First-principles data

* monoclinic NiY6S5 (C2/m, No. 12): DFT-r2SCAN Y–Ni nearest-neighbor distance 2.67 Å, Y–S nearest-neighbor distance 2.78 Å